Calculated properties

Formula, Case, Method, Remark, Result
a-Al2O3 (7.2 OH/nm²), "inhibitor layer of acetic acid (bound by AcOH + OH* → C2H3O2* + H2O), 1.11 nm² cell", r2SCAN+rVV10, this method missed its lab check on layers' densities and losses; one patch of a glass that a learned potential made; the slab has a lower form, reaction energy per added molecule (from 0 to 0.9 per nm²) -0.81 eV; reaction energy per added molecule (from 0.9 to 1.8 per nm²) -0.70 eV; reaction energy per added molecule (from 1.8 to 2.7 per nm²) -0.77 eV; reaction energy per added molecule (from 2.7 to 3.6 per nm²) -0.25 eV; reaction energy per added molecule (from 3.6 to 4.5 per nm²) 0.39 eV
a-SiO2 (4.1 OH/nm²), "inhibitor layer of hexamethyldisilazane (bound by SiMe3(NHSiMe3) + H* → SiC3H9* + SiC3H11N), 1.45 nm² cell", ωB97M-V//r2SCAN+rVV10, r2SCAN+rVV10 missed its lab check on layers' densities and losses; one patch of a glass that a learned potential made; the slab has a lower form, reaction energy per added molecule (from 0 to 0.7 per nm²) -0.88 eV; reaction energy per added molecule (from 0.7 to 1.4 per nm²) -0.89 eV; reaction energy per added molecule (from 1.4 to 2.1 per nm²) -0.67 eV; reaction energy per added molecule (from 2.1 to 2.8 per nm²) -0.54 eV; reaction energy per added molecule (from 2.8 to 3.4 per nm²) -0.45 eV
"Mo(110)-(2×1)-O (0.5 ML, threefold hollow sites)", "inhibitor layer of butanethiol (bound by BuSH → C4H9S* + ½ H2), 1.82 nm² cell", rev-vdW-DF2//r2SCAN+rVV10, r2SCAN+rVV10 missed its lab check on layers' densities and losses, reaction energy per added molecule (from 3.3 to 3.9 per nm²) -1.46 eV; reaction energy per added molecule (from 3.9 to 4.4 per nm²) -1.02 eV; reaction energy per added molecule (from 4.4 to 5 per nm²) -0.94 eV; reaction energy per added molecule (from 5 to 5.5 per nm²) -0.29 eV
bare Cu(111), "inhibitor layer of 1,2-ethanedithiol (bound by ethanedithiol → C2H5S2* + ½ H2), 1.48 nm² cell", optB88-vdW//r2SCAN+rVV10, r2SCAN+rVV10 missed its lab check on layers' densities and losses, reaction energy per added molecule (from 0 to 0.7 per nm²) -1.50 eV; reaction energy per added molecule (from 0.7 to 1.3 per nm²) -1.48 eV; reaction energy per added molecule (from 1.3 to 2 per nm²) -1.45 eV; reaction energy per added molecule (from 2 to 2.7 per nm²) -1.48 eV; reaction energy per added molecule (from 2.7 to 3.4 per nm²) -1.34 eV; reaction energy per added molecule (from 3.4 to 4 per nm²) -1.06 eV
"OH-covered Cu2O(100) (5.6 bridging OH per nm²), a model for native Cu oxide", "inhibitor layer of acetylacetone (enol) (bound by Hacac + OH* → C5H7O2* + H2O), 1.43 nm² cell", optB88-vdW//r2SCAN+rVV10, r2SCAN+rVV10 missed its lab check on layers' densities and losses, reaction energy per added molecule (from 0 to 0.7 per nm²) -0.29 eV; reaction energy per added molecule (from 0.7 to 1.4 per nm²) -0.35 eV; reaction energy per added molecule (from 1.4 to 2.1 per nm²) -0.43 eV; reaction energy per added molecule (from 2.1 to 2.8 per nm²) -0.53 eV; reaction energy per added molecule (from 2.8 to 3.5 per nm²) 1.17 eV
pristine Ru(0001), "inhibitor layer of methanethiol (bound by MeSH → CH3S* + ½ H2), 1.57 nm² cell", r2SCAN+rVV10, this method missed its lab check on layers' densities and losses, reaction energy per added molecule (from 5.1 to 5.7 per nm²) -1.53 eV; reaction energy per added molecule (from 5.7 to 6.3 per nm²) -1.40 eV; reaction energy per added molecule (from 6.3 to 7 per nm²) -0.52 eV
Si(100)-2×1 fully covered by H–Si–Si–OH dimers with the same orientation along the row, "inhibitor layer of aniline (bound by aniline → C6H6N* + H*, opening a bond of the surface), 1.18 nm² cell", rev-vdW-DF2//r2SCAN+rVV10, r2SCAN+rVV10 missed its lab check on layers' densities and losses; this layer may not form, reaction energy per added molecule (from 0 to 0.8 per nm²) -0.73 eV; reaction energy per added molecule (from 0.8 to 1.7 per nm²) -0.89 eV; reaction energy per added molecule (from 1.7 to 2.5 per nm²) -0.55 eV; reaction energy per added molecule (from 2.5 to 3.4 per nm²) 0.44 eV
pristine W(110), "inhibitor layer of CF3C2H4SH (bound by CF3C2H4SH → C3H4SF3* + ½ H2), 1.48 nm² cell", r2SCAN+rVV10, this method missed its lab check on layers' densities and losses; its electronic state is in doubt, reaction energy per added molecule (from 4 to 4.7 per nm²) -2.26 eV; reaction energy per added molecule (from 4.7 to 5.4 per nm²) -1.71 eV; reaction energy per added molecule (from 5.4 to 6.1 per nm²) -1.57 eV; reaction energy per added molecule (from 6.1 to 6.7 per nm²) 2.72 eV